Relaxed structures from a DFT study of these cases:
- the reaction Zr(acnac)2* + F* + Hacnac(g) → Zr(acnac)3* + HF(g) (acnac = 4-iminopent-2-en-2-olate) at a top Zr atom (originally bonded to 6 F; already out on the surface, 6.4 Å from its lattice site) on fluorinated monoclinic ZrO2(-111), with 18.0 F per nm²
- the reaction Zr(acnac)3* + F* → Zr vacancy + ZrF(acnac)3(g) (acnac = 4-iminopent-2-en-2-olate) at a top Zr atom (originally bonded to 6 F; already out on the surface, 6.4 Å from its lattice site) on fluorinated monoclinic ZrO2(-111), with 18.0 F per nm²
- the reaction Zr* + 4 F* → Zr vacancy + ZrF4(g) at a top Zr atom (originally bonded to 6 F; already out on the surface, 6.4 Å from its lattice site) on fluorinated monoclinic ZrO2(-111), with 18.0 F per nm²
- the reaction Zr* + 4 F* + 3 Hacnac(g) → Zr vacancy + ZrF(acnac)3(g) + 3 HF(g) (acnac = 4-iminopent-2-en-2-olate) at a top Zr atom (originally bonded to 6 F; already out on the surface, 6.4 Å from its lattice site) on fluorinated monoclinic ZrO2(-111), with 18.0 F per nm²
- a top Zr atom (originally bonded to 6 F; already out on the surface, 6.4 Å from its lattice site) carrying 2 acnac (the surface has 2 F fewer; acnac = 4-iminopent-2-en-2-olate) on fluorinated monoclinic ZrO2(-111), with 18.0 F per nm²
- a top Zr atom (originally bonded to 6 F; already out on the surface, 6.4 Å from its lattice site) carrying 3 acnac (the surface has 3 F fewer; acnac = 4-iminopent-2-en-2-olate) on fluorinated monoclinic ZrO2(-111), with 18.0 F per nm²

They can include metastable forms and reference structures, such as a clean host or a free molecule. Learned potentials proposed many of the starting structures, and made any amorphous part.

A slab (C15F45H24N3O51Zr36), relaxed in r2SCAN+rVV10 with the first 48 atoms held:
174
Lattice="11.9703 0 0 -4.9808 11.1149 0 0 0 30" pbc="T T F"
F 9.416 1.998 6.005
F 3.769 5.708 6.004
F -1.879 9.416 6
F 6.556 1.361 6.582
F 0.907 5.067 6.582
F 7.224 8.771 6.582
F 2.499 2.951 6.812
F 8.819 6.657 6.812
F 3.168 10.36 6.813
F -0.054 2.424 6.918
F 6.268 6.127 6.92
F 0.618 9.832 6.919
F 1.662 0.015 7.116
F 7.983 3.722 7.116
F 2.332 7.427 7.116
F 10.669 0.321 7.457
F 5.018 4.027 7.457
F -0.633 7.733 7.457
Zr 9.733 2.516 7.792
Zr 4.082 6.221 7.793
Zr -1.568 9.925 7.79
O 4.276 0.652 7.855
O -1.375 4.358 7.854
O 4.945 8.062 7.856
Zr 6.382 0.217 8.083
Zr 0.73 3.923 8.081
Zr 7.05 7.628 8.082
Zr 3.832 2.529 8.253
Zr -1.818 6.235 8.253
Zr 4.502 9.94 8.254
F 8.421 0.907 8.529
F 2.77 4.612 8.528
F -2.88 8.319 8.529
Zr 0.496 0.382 8.725
Zr 6.815 4.087 8.724
Zr 1.165 7.793 8.724
F 1.828 2.098 8.913
F 8.149 5.802 8.914
F 2.499 9.507 8.915
O 5.924 2.207 8.965
O 0.273 5.912 8.964
O 6.593 9.617 8.966
O -0.662 2.122 9.224
O 5.658 5.827 9.225
O 0.008 9.533 9.225
O 8.57 3.279 9.473
O 2.92 6.984 9.473
O -2.73 10.69 9.473
O 3.838 2.984 10.203
O -1.811 6.618 10.208
O 4.532 10.384 10.177
O 6.607 0.248 10.497
O 1.003 3.925 10.535
O 7.353 7.65 10.517
O 0.239 0.281 10.82
O 6.535 4.019 10.833
O 0.888 7.701 10.838
Zr 5.511 2.042 11.143
Zr -0.068 5.71 11.13
Zr 6.233 9.415 11.115
O 4.923 7.87 11.225
O 4.209 0.456 11.317
Zr -0.316 2.299 11.345
Zr 6.045 6.077 11.371
Zr 0.368 9.777 11.357
O 9.679 1.746 11.526
Zr 8.595 3.592 11.523
O -1.343 4.117 11.468
Zr 2.968 7.257 11.53
O 4.104 5.437 11.637
O -1.592 9.157 11.608
Zr -2.711 10.959 11.552
Zr 8.39 0.179 11.666
Zr 2.775 3.863 11.794
Zr -2.883 7.559 11.765
O 2.439 9.341 11.995
O 1.742 1.954 12.105
O 8.1 5.629 12.072
O 7.295 2.008 12.308
O 1.708 5.682 12.367
O -4.001 9.382 12.404
O -1.145 6.637 12.637
O 5.174 10.355 12.621
O 4.411 2.823 12.713
O 6.153 6.558 13.42
O 0.517 10.237 13.424
O -0.396 1.552 13.453
O 8.797 3.738 13.605
O 3.436 7.625 13.575
O -2.502 11.109 13.743
O 8.13 0.1 13.782
F 6.26 4.017 13.877
O -3.187 7.375 13.923
F 0.9 7.613 13.946
O 2.348 3.688 13.988
Zr 2.319 9.318 14.124
Zr 1.438 1.758 14.235
F 0.025 5.076 14.313
Zr 7.804 5.481 14.261
Zr 10.348 0.048 14.429
Zr 7.861 2.195 14.486
Zr -1.129 6.912 14.602
F 6.379 8.95 14.599
F 5.843 1.509 14.746
Zr 4.409 3.471 14.693
Zr -3.429 9.327 14.733
Zr 1.944 5.789 14.771
O 4.008 5.425 14.919
O -1.359 8.889 14.881
Zr 4.95 7.276 15.042
Zr -0.58 10.809 15.168
F 3.421 1.705 15.282
F 4.144 9.51 15.29
F -4.666 11.086 15.281
O 9.463 1.497 15.351
F -2.447 5.634 15.522
F 7.674 3.722 15.81
F 6.614 6.086 15.803
F 2.697 7.453 15.828
F 1.218 9.772 15.784
F 1.04 2.394 16.101
F 0.216 6.73 16.104
F -2.442 10.602 16.17
F 1.794 4.746 16.395
F -3.753 8.383 16.376
F 5.15 3.334 16.451
F 5.125 7.733 16.897
F 4.809 0.282 16.96
H 4.979 10.579 17.586
H -0.878 5.211 17.698
N -1.027 4.212 17.794
H 7.844 4.907 17.81
H 2.625 0.798 17.89
O -0.654 1.582 17.923
H 8.419 0.103 18.225
C 10.069 1.516 18.207
Zr 0.873 3.126 18.248
C 9.717 3.939 18.178
H 9.173 6.029 18.151
C 9.504 0.128 18.324
C 9.268 2.624 18.42
H 3.71 2.692 18.445
C 8.744 5.059 18.402
H 5.786 5.197 18.366
H 0.736 7.712 18.386
N 3.104 3.505 18.491
N 1.917 1.107 18.551
H 8.228 2.48 18.681
H -3.377 9.273 18.736
H -1.768 9.993 18.745
H 5.672 3.49 18.826
C 3.803 4.577 18.799
C 5.283 4.486 19.023
O 1.017 5.113 18.985
C 3.237 5.857 18.964
C 1.881 6.064 19.058
H 3.907 6.698 19.081
C 1.315 7.434 19.271
C -2.708 9.935 19.294
H 4.798 10.83 19.3
C 1.632 0.173 19.412
H 2.093 8.179 19.427
H 8.446 5.07 19.454
H 5.515 4.777 20.05
H 0.631 7.425 20.122
O 0.403 2.687 20.176
H -2.534 9.49 20.274
C 0.708 0.37 20.48
C 0.166 1.582 20.824
H -4.489 10.637 21.115
H 10.266 2.105 21.666
C -0.732 1.74 22.008
H 11.106 0.808 22.551
H -0.324 2.501 22.677

A slab (C15F45H24N3O51Zr36), relaxed in r2SCAN+rVV10 with the first 48 atoms held:
174
Lattice="11.9703 0 0 -4.9808 11.1149 0 0 0 30" pbc="T T F"
F 9.416 1.998 6.005
F 3.769 5.708 6.004
F -1.879 9.416 6
F 6.556 1.361 6.582
F 0.907 5.067 6.582
F 7.224 8.771 6.582
F 2.499 2.951 6.812
F 8.819 6.657 6.812
F 3.168 10.36 6.813
F -0.054 2.424 6.918
F 6.268 6.127 6.92
F 0.618 9.832 6.919
F 1.662 0.015 7.116
F 7.983 3.722 7.116
F 2.332 7.427 7.116
F 10.669 0.321 7.457
F 5.018 4.027 7.457
F -0.633 7.733 7.457
Zr 9.733 2.516 7.792
Zr 4.082 6.221 7.793
Zr -1.568 9.925 7.79
O 4.276 0.652 7.855
O -1.375 4.358 7.854
O 4.945 8.062 7.856
Zr 6.382 0.217 8.083
Zr 0.73 3.923 8.081
Zr 7.05 7.628 8.082
Zr 3.832 2.529 8.253
Zr -1.818 6.235 8.253
Zr 4.502 9.94 8.254
F 8.421 0.907 8.529
F 2.77 4.612 8.528
F -2.88 8.319 8.529
Zr 0.496 0.382 8.725
Zr 6.815 4.087 8.724
Zr 1.165 7.793 8.724
F 1.828 2.098 8.913
F 8.149 5.802 8.914
F 2.499 9.507 8.915
O 5.924 2.207 8.965
O 0.273 5.912 8.964
O 6.593 9.617 8.966
O -0.662 2.122 9.224
O 5.658 5.827 9.225
O 0.008 9.533 9.225
O 8.57 3.279 9.473
O 2.92 6.984 9.473
O -2.73 10.69 9.473
O 3.836 2.985 10.205
O -1.806 6.618 10.209
O 4.532 10.387 10.178
O 6.606 0.253 10.496
O 1.006 3.921 10.539
O 7.356 7.655 10.515
O 0.238 0.279 10.819
O 6.535 4.018 10.833
O 0.888 7.699 10.839
Zr 5.506 2.046 11.146
Zr -0.059 5.708 11.132
Zr 6.229 9.416 11.118
O 4.924 7.872 11.215
O 4.207 0.456 11.314
Zr -0.315 2.298 11.346
Zr 6.046 6.077 11.366
Zr 0.366 9.779 11.354
O 9.677 1.749 11.529
Zr 8.597 3.596 11.52
O -1.341 4.117 11.465
Zr 2.969 7.256 11.533
Zr -2.71 10.958 11.55
O 4.104 5.437 11.626
O -1.591 9.155 11.612
Zr 8.387 0.181 11.665
Zr 2.779 3.862 11.803
Zr -2.881 7.553 11.76
O 2.427 9.35 11.988
O 1.744 1.944 12.106
O 8.105 5.63 12.06
O 7.29 2.011 12.309
O 1.714 5.679 12.369
O -3.999 9.382 12.409
O -1.137 6.632 12.644
O 5.17 10.361 12.625
O 4.405 2.821 12.724
O -0.389 1.542 13.446
O 6.164 6.554 13.407
O 0.508 10.245 13.429
O 8.788 3.748 13.598
O 3.462 7.671 13.556
O 8.115 0.105 13.784
O -2.489 11.105 13.753
F 6.25 4.008 13.888
O -3.175 7.365 13.92
O 2.326 3.661 13.998
F 0.906 7.608 13.964
Zr 2.319 9.322 14.118
Zr 1.436 1.748 14.236
F 0.024 5.049 14.314
Zr 7.8 5.481 14.259
Zr 10.336 0.061 14.433
Zr 7.837 2.207 14.468
Zr -1.116 6.901 14.604
F 6.379 8.92 14.582
Zr 4.392 3.473 14.719
Zr -3.43 9.312 14.713
F 5.817 1.533 14.791
O 4.016 5.433 14.824
Zr 1.938 5.756 14.805
O -1.356 8.878 14.898
Zr 4.951 7.28 15.028
Zr -0.589 10.802 15.167
O 9.465 1.545 15.295
F 3.389 1.711 15.328
F 4.149 9.522 15.289
F -4.67 11.045 15.258
F -2.439 5.634 15.534
F 7.666 3.737 15.801
F 6.613 6.097 15.796
F 2.724 7.434 15.82
F 1.218 9.76 15.782
F 0.827 2.273 16.118
F 0.249 6.656 16.109
F -2.454 10.597 16.185
F 1.982 4.703 16.395
F 8.213 8.377 16.362
F 5.104 3.448 16.496
F 5.113 7.731 16.89
F 4.817 0.249 16.966
H 4.128 10.336 17.49
O 10.731 1.148 17.799
H -0.958 4.797 17.848
N -1.242 3.825 17.922
H 7.651 4.826 17.929
H -3.264 10.872 18.006
H 7.654 0.077 18.076
C 9.485 1.241 18.119
H 9.105 5.824 18.124
H 3.156 1.437 18.178
C 9.458 3.696 18.222
C 3.748 11.061 18.208
Zr 0.462 2.4 18.316
N 2.725 2.33 18.401
C 8.846 2.432 18.393
C 8.605 4.911 18.448
H 1.464 6.901 18.518
N 1.072 0.208 18.649
H 5.258 1.785 18.565
H 7.794 2.409 18.643
H 7.022 8.506 18.848
H -3.223 8.836 18.783
C 3.623 3.138 18.927
O 1.031 4.308 18.972
H 5.739 3.423 19.058
C 5.007 2.631 19.202
C 2.082 5.012 19.231
H 3.923 10.625 19.197
C 3.345 4.474 19.284
C 7.846 9.007 19.369
H 8.395 4.995 19.519
C 1.836 6.469 19.452
C -4.438 10.469 19.48
H 4.173 5.107 19.57
H 2.74 6.998 19.747
O -0.148 2.068 20.229
H 5.057 2.313 20.249
H 1.058 6.605 20.206
H 7.949 8.549 20.353
C 6.629 10.858 20.513
C 11.327 1.039 20.856
H 6.208 10.071 21.125
H 9.582 1.947 21.637
C 10.439 1.38 22.009
H 10.088 0.495 22.534
H 10.976 2.03 22.704

A slab (C15F45H24N3O51Zr36), relaxed in r2SCAN+rVV10 with the first 48 atoms held:
174
Lattice="11.9703 0 0 -4.9808 11.1149 0 0 0 30" pbc="T T F"
F 9.416 1.998 6.005
F 3.769 5.708 6.004
F -1.879 9.416 6
F 6.556 1.361 6.582
F 0.907 5.067 6.582
F 7.224 8.771 6.582
F 2.499 2.951 6.812
F 8.819 6.657 6.812
F 3.168 10.36 6.813
F -0.054 2.424 6.918
F 6.268 6.127 6.92
F 0.618 9.832 6.919
F 1.662 0.015 7.116
F 7.983 3.722 7.116
F 2.332 7.427 7.116
F 10.669 0.321 7.457
F 5.018 4.027 7.457
F -0.633 7.733 7.457
Zr 9.733 2.516 7.792
Zr 4.082 6.221 7.793
Zr -1.568 9.925 7.79
O 4.276 0.652 7.855
O -1.375 4.358 7.854
O 4.945 8.062 7.856
Zr 6.382 0.217 8.083
Zr 0.73 3.923 8.081
Zr 7.05 7.628 8.082
Zr 3.832 2.529 8.253
Zr -1.818 6.235 8.253
Zr 4.502 9.94 8.254
F 8.421 0.907 8.529
F 2.77 4.612 8.528
F -2.88 8.319 8.529
Zr 0.496 0.382 8.725
Zr 6.815 4.087 8.724
Zr 1.165 7.793 8.724
F 1.828 2.098 8.913
F 8.149 5.802 8.914
F 2.499 9.507 8.915
O 5.924 2.207 8.965
O 0.273 5.912 8.964
O 6.593 9.617 8.966
O -0.662 2.122 9.224
O 5.658 5.827 9.225
O 0.008 9.533 9.225
O 8.57 3.279 9.473
O 2.92 6.984 9.473
O -2.73 10.69 9.473
O 3.837 2.985 10.204
O -1.808 6.617 10.21
O 4.533 10.387 10.177
O 6.606 0.253 10.495
O 1.006 3.923 10.539
O 7.356 7.653 10.516
O 0.238 0.279 10.819
O 6.535 4.02 10.833
O 0.888 7.7 10.839
Zr 5.506 2.045 11.146
Zr -0.061 5.709 11.132
Zr 6.232 9.415 11.117
O 4.924 7.872 11.216
O 4.207 0.456 11.314
Zr -0.315 2.298 11.345
Zr 6.047 6.078 11.366
Zr 0.365 9.78 11.355
O 9.678 1.748 11.529
Zr 8.596 3.596 11.52
O -1.341 4.117 11.466
Zr 2.969 7.257 11.532
O 4.105 5.438 11.626
O -1.591 9.155 11.61
Zr -2.711 10.956 11.551
Zr 8.388 0.182 11.662
Zr 2.78 3.863 11.801
Zr -2.881 7.555 11.766
O 2.428 9.35 11.987
O 1.744 1.945 12.105
O 8.105 5.629 12.065
O 7.291 2.012 12.308
O 1.715 5.68 12.369
O -3.999 9.381 12.409
O -1.136 6.633 12.644
O 5.168 10.355 12.623
O 4.408 2.822 12.723
O -0.389 1.537 13.442
O 6.166 6.562 13.408
O 0.506 10.246 13.429
O 8.791 3.747 13.601
O 3.454 7.666 13.56
O 8.118 0.107 13.78
O -2.488 11.107 13.752
F 6.254 4.01 13.89
O -3.173 7.365 13.923
O 2.331 3.663 13.992
F 0.907 7.609 13.967
Zr 2.316 9.327 14.115
Zr 1.439 1.749 14.23
F 0.028 5.049 14.311
Zr 7.802 5.483 14.26
Zr 10.343 0.057 14.427
Zr 7.843 2.204 14.47
Zr -1.115 6.899 14.606
F 6.383 8.931 14.596
Zr 4.395 3.471 14.718
Zr -3.425 9.314 14.738
F 5.82 1.538 14.789
O 4.022 5.432 14.818
Zr 1.944 5.76 14.791
O -1.352 8.875 14.896
Zr 4.951 7.279 15.028
Zr -0.594 10.8 15.176
O 9.464 1.53 15.309
F 3.386 1.714 15.331
F 4.146 9.521 15.286
F -4.667 11.056 15.268
F -2.437 5.627 15.534
F 7.671 3.725 15.809
F 6.608 6.088 15.796
F 2.732 7.423 15.829
F 1.219 9.755 15.782
F 0.808 2.317 16.092
F 0.25 6.653 16.109
F -2.449 10.591 16.185
F 1.989 4.706 16.386
F 8.231 8.341 16.365
F 5.106 3.453 16.496
F 5.125 7.743 16.889
F 4.835 0.26 16.962
H 4.195 10.334 17.49
O 10.782 1.157 17.833
H -0.934 4.806 17.903
H 7.657 4.793 17.927
N -1.212 3.833 17.982
H 7.714 0.056 18.082
C 9.531 1.237 18.135
H 9.098 5.813 18.097
H 3.127 1.382 18.194
C 9.48 3.692 18.242
C 3.809 11.05 18.214
Zr 0.51 2.415 18.299
N 2.753 2.31 18.383
C 8.878 2.424 18.401
C 8.611 4.901 18.442
H 1.553 6.89 18.444
H 7.068 8.964 18.472
H 5.28 1.716 18.561
H 7.82 2.388 18.623
O 1.028 0.442 18.881
C 3.669 3.1 18.895
H 5.786 3.35 19.048
O 1.086 4.326 18.97
H -3.24 9.133 18.991
C 5.039 2.57 19.19
C 3.416 4.451 19.224
C 2.163 5.011 19.186
H 3.989 10.608 19.199
C 7.698 9.262 19.317
C 1.954 6.479 19.375
H 8.401 5.007 19.511
H 4.259 5.079 19.476
H 2.881 6.997 19.614
C -4.536 10.697 19.629
H 5.073 2.259 20.239
H 1.212 6.658 20.156
H 7.474 8.61 20.16
N -0.226 2.31 20.365
C 6.602 11.058 20.684
H -0.457 3.197 20.801
C 11.324 1.271 21.061
H 6.198 10.268 21.303
H 9.49 1.763 22.016
C 10.516 1.519 22.303
H -1.056 2.371 22.857
H 10.491 0.65 22.956

A slab (C15F45H24N3O51Zr36), relaxed in r2SCAN+rVV10 with the first 48 atoms held:
174
Lattice="11.9703 0 0 -4.9808 11.1149 0 0 0 30" pbc="T T F"
F 9.416 1.998 6.005
F 3.769 5.708 6.004
F -1.879 9.416 6
F 6.556 1.361 6.582
F 0.907 5.067 6.582
F 7.224 8.771 6.582
F 2.499 2.951 6.812
F 8.819 6.657 6.812
F 3.168 10.36 6.813
F -0.054 2.424 6.918
F 6.268 6.127 6.92
F 0.618 9.832 6.919
F 1.662 0.015 7.116
F 7.983 3.722 7.116
F 2.332 7.427 7.116
F 10.669 0.321 7.457
F 5.018 4.027 7.457
F -0.633 7.733 7.457
Zr 9.733 2.516 7.792
Zr 4.082 6.221 7.793
Zr -1.568 9.925 7.79
O 4.276 0.652 7.855
O -1.375 4.358 7.854
O 4.945 8.062 7.856
Zr 6.382 0.217 8.083
Zr 0.73 3.923 8.081
Zr 7.05 7.628 8.082
Zr 3.832 2.529 8.253
Zr -1.818 6.235 8.253
Zr 4.502 9.94 8.254
F 8.421 0.907 8.529
F 2.77 4.612 8.528
F -2.88 8.319 8.529
Zr 0.496 0.382 8.725
Zr 6.815 4.087 8.724
Zr 1.165 7.793 8.724
F 1.828 2.098 8.913
F 8.149 5.802 8.914
F 2.499 9.507 8.915
O 5.924 2.207 8.965
O 0.273 5.912 8.964
O 6.593 9.617 8.966
O -0.662 2.122 9.224
O 5.658 5.827 9.225
O 0.008 9.533 9.225
O 8.57 3.279 9.473
O 2.92 6.984 9.473
O -2.73 10.69 9.473
O 3.845 2.992 10.202
O -1.811 6.614 10.206
O 4.531 10.386 10.192
O 6.627 0.253 10.516
O 0.999 3.918 10.525
O 7.352 7.665 10.525
O 0.241 0.277 10.824
O 6.537 4.018 10.832
O 0.888 7.705 10.835
Zr 5.513 2.044 11.15
Zr -0.06 5.699 11.124
Zr 6.218 9.433 11.15
O 4.915 7.874 11.22
O 4.214 0.457 11.279
Zr 0.371 9.785 11.344
Zr -0.318 2.296 11.355
Zr 6.04 6.085 11.35
O 9.664 1.752 11.513
Zr 8.595 3.596 11.518
O -1.35 4.12 11.468
Zr 2.962 7.243 11.522
O 4.109 5.434 11.63
O -1.584 9.155 11.601
Zr -2.701 10.965 11.552
Zr 8.412 0.178 11.701
Zr -2.874 7.557 11.748
Zr 2.781 3.861 11.79
O 2.44 9.337 11.999
O 1.746 1.961 12.094
O 8.077 5.641 12.07
O 7.294 2.015 12.33
O 1.706 5.67 12.334
O -3.985 9.385 12.425
O -1.135 6.625 12.638
O 4.407 2.807 12.724
O 5.182 10.346 12.683
O -0.423 1.575 13.414
O 6.118 6.588 13.408
O 0.518 10.266 13.417
O 8.774 3.778 13.607
O 3.421 7.584 13.567
O -2.398 11.094 13.723
O 8.125 0.118 13.84
F 6.231 4.047 13.878
O -3.171 7.356 13.9
O 2.379 3.719 13.999
F 0.913 7.596 13.962
Zr 2.292 9.312 14.094
Zr 1.429 1.773 14.223
Zr 7.789 5.507 14.249
F 0.048 5.057 14.319
Zr 10.336 0.12 14.533
Zr 7.827 2.233 14.472
Zr -1.115 6.884 14.599
Zr 4.393 3.47 14.725
F 6.43 8.871 14.665
Zr -3.386 9.319 14.667
F 5.807 1.578 14.814
Zr 1.962 5.751 14.823
O 4.072 5.447 14.921
O -1.328 8.864 14.866
Zr 4.94 7.31 14.985
F -4.54 11.071 15.05
F 4.104 9.388 15.206
Zr -0.606 10.812 15.157
O 9.444 1.629 15.347
F 3.365 1.718 15.33
F -2.459 5.638 15.54
F 7.601 3.787 15.811
F 6.61 6.225 15.787
F 1.215 9.732 15.773
F 0.69 2.414 15.878
F 2.748 7.405 15.865
F 0.254 6.679 16.103
F -2.448 10.562 16.176
F -3.638 8.314 16.343
F 2 4.776 16.467
F 5.646 10.589 16.545
F 4.966 3.409 16.566
F 4.84 0.235 16.95
O 5.067 7.877 17.202
H 6.559 1.819 17.596
H 5.818 5.078 17.673
H 7.518 8.874 17.855
H 0.241 3.358 17.985
C 4.845 6.93 18.138
H 6.894 6.348 18.246
H 2.029 9.616 18.238
O 8.569 0.386 18.325
H 7.152 3.334 18.312
H 1.019 6.409 18.346
C 7.14 2.253 18.411
C 5.907 5.907 18.377
N 2.843 9.026 18.385
Zr 4.928 9.926 18.372
C 8.512 1.678 18.468
C 9.624 2.452 18.683
H 9.509 3.527 18.694
C 2.592 7.796 18.699
H 0.463 8.055 18.729
H -2.524 8.4 18.657
N 7 9.119 18.701
C 3.684 6.877 18.849
N 11.145 0.624 18.941
C 10.921 1.914 18.86
C 0.088 2.885 18.959
C 1.21 7.295 18.954
H 0.163 0.429 19.062
H 1.019 2.393 19.241
H 6.607 1.978 19.327
H 5.804 5.503 19.385
H 3.542 6.023 19.499
H -0.141 3.671 19.681
C -2.856 8.446 19.693
C 7.693 8.923 19.787
H 1.124 7.002 20.005
H -2.764 7.454 20.144
H -2.198 9.115 20.252
O 4.936 9.511 20.383
C 7.146 9.12 21.087
C 5.816 9.37 21.327
H 7.801 8.982 21.936
C 5.269 9.47 22.715
H 4.472 8.734 22.844
H 4.816 10.455 22.853
H 6.034 9.314 23.471

A slab (C15F45H24N3O51Zr36), relaxed in r2SCAN+rVV10 with the first 48 atoms held:
174
Lattice="11.9703 0 0 -4.9808 11.1149 0 0 0 30" pbc="T T F"
F 9.416 1.998 6.005
F 3.769 5.708 6.004
F -1.879 9.416 6
F 6.556 1.361 6.582
F 0.907 5.067 6.582
F 7.224 8.771 6.582
F 2.499 2.951 6.812
F 8.819 6.657 6.812
F 3.168 10.36 6.813
F -0.054 2.424 6.918
F 6.268 6.127 6.92
F 0.618 9.832 6.919
F 1.662 0.015 7.116
F 7.983 3.722 7.116
F 2.332 7.427 7.116
F 10.669 0.321 7.457
F 5.018 4.027 7.457
F -0.633 7.733 7.457
Zr 9.733 2.516 7.792
Zr 4.082 6.221 7.793
Zr -1.568 9.925 7.79
O 4.276 0.652 7.855
O -1.375 4.358 7.854
O 4.945 8.062 7.856
Zr 6.382 0.217 8.083
Zr 0.73 3.923 8.081
Zr 7.05 7.628 8.082
Zr 3.832 2.529 8.253
Zr -1.818 6.235 8.253
Zr 4.502 9.94 8.254
F 8.421 0.907 8.529
F 2.77 4.612 8.528
F -2.88 8.319 8.529
Zr 0.496 0.382 8.725
Zr 6.815 4.087 8.724
Zr 1.165 7.793 8.724
F 1.828 2.098 8.913
F 8.149 5.802 8.914
F 2.499 9.507 8.915
O 5.924 2.207 8.965
O 0.273 5.912 8.964
O 6.593 9.617 8.966
O -0.662 2.122 9.224
O 5.658 5.827 9.225
O 0.008 9.533 9.225
O 8.57 3.279 9.473
O 2.92 6.984 9.473
O -2.73 10.69 9.473
O 3.836 2.949 10.212
O -1.816 6.642 10.208
O 4.529 10.39 10.198
O 6.663 0.234 10.537
O 0.999 3.941 10.533
O 7.339 7.631 10.564
O 0.227 0.301 10.829
O 6.552 4.008 10.818
O 0.897 7.704 10.842
Zr 5.536 2.03 11.145
Zr -0.109 5.742 11.165
Zr 6.228 9.433 11.159
O 4.25 0.467 11.314
Zr -0.258 2.36 11.285
Zr 6.033 6.072 11.346
O 4.914 7.87 11.28
Zr 0.394 9.775 11.338
O -1.398 4.149 11.367
Zr 8.616 3.543 11.48
Zr 2.964 7.238 11.521
Zr -2.692 10.971 11.548
O 9.749 1.747 11.606
O 4.066 5.44 11.555
O -1.573 9.155 11.561
Zr 8.461 0.147 11.769
Zr 2.794 3.854 11.818
Zr -2.84 7.574 11.803
O 1.744 1.913 12.088
O 8.083 5.561 12.112
O 2.474 9.3 12.055
O 7.343 1.998 12.314
O 1.667 5.667 12.376
O -3.96 9.396 12.371
O 4.545 2.994 12.708
O -1.161 6.623 12.698
O 5.169 10.312 12.688
F -0.235 2.654 13.387
O 6.01 6.409 13.421
O 0.474 10.082 13.393
O 3.287 7.41 13.645
O 2.713 0.068 13.662
F 8.816 3.694 13.686
O 8.077 0.008 13.933
O -3.266 7.413 13.93
O 2.441 3.718 13.965
Zr 7.674 5.527 14.197
F 0.797 7.544 14.24
Zr 2.186 9.201 14.156
O 0.221 0.099 14.34
Zr 1.447 1.738 14.288
O 5.601 1.393 14.584
Zr 7.517 1.991 14.565
O 6.544 3.841 14.617
F 0.03 5.222 14.572
Zr 2.068 5.723 14.643
F 6.27 8.822 14.6
Zr -3.532 9.455 14.658
Zr 5.261 10.892 14.715
F 9.711 1.713 14.827
Zr 4.558 3.333 14.756
Zr -1.27 6.96 14.776
O -1.475 8.964 14.866
Zr -0.643 10.885 15.034
O 4.09 5.31 15.129
Zr 4.886 7.187 15.17
F 3.991 9.269 15.307
F 3.241 1.822 15.423
F 9.356 5.495 15.467
F 6.702 6.266 15.837
F 1.129 9.808 15.798
F 2.665 7.327 15.924
F 0.643 2.305 15.951
F -2.668 10.828 16.047
F 8.118 8.582 16.338
F 7.668 1.662 16.444
H 0.691 4.384 16.522
N 1.576 4.879 16.598
F -0.525 6.943 16.557
F 5.646 10.773 16.599
F 4.949 2.986 16.809
F 4.702 0.38 16.954
F 5.051 7.685 17.012
H 2.557 0.61 17.819
C 2.126 4.672 17.778
H 3.529 6.292 17.751
H 0.95 2.938 18.238
C 3.315 5.325 18.178
H 9.082 4.015 18.324
H 4.283 9.708 18.303
H 0.296 0.662 18.55
Zr 5.045 1.73 18.641
H 1.087 10.229 18.552
N 2.954 0.903 18.709
C 1.358 3.816 18.739
H 2.757 8.898 18.701
N 6.472 0.016 18.79
H 6.365 5.151 18.902
O 6.892 2.643 18.96
C 4.285 4.771 18.987
C 3.444 9.689 19.001
H -4.121 10.2 19.048
C 2.774 11.029 19.043
H 0.514 4.424 19.085
H 5.387 6.617 19.137
C 8.125 2.337 19.198
C 8.569 1.04 19.311
C 9.067 3.495 19.287
C 0.76 0.123 19.38
O 4.262 3.529 19.363
C 5.482 5.566 19.396
H 9.623 0.868 19.477
H 10.08 3.18 19.534
H 1.952 3.521 19.597
C 2.118 0.68 19.696
H 8.712 4.212 20.031
H 3.853 9.446 19.986
H 0.098 0.146 20.245
H 5.639 5.442 20.47
O 4.771 1.247 20.636
C 2.477 0.911 21.043
C 3.774 1.162 21.449
H 1.721 0.779 21.804
C 4.125 1.303 22.896
H 4.548 2.296 23.063
H 4.901 0.58 23.153
H 3.264 1.164 23.545
